Simulation summary

PET-MAD-S 1.6 (machine-learned potential) gives a (010)-oriented surface of strontium hafnium ruthenium silicide SrHfRu4Si4 [C2/m] (8.3 Å thick film) a surface energy of 2.13 J/m².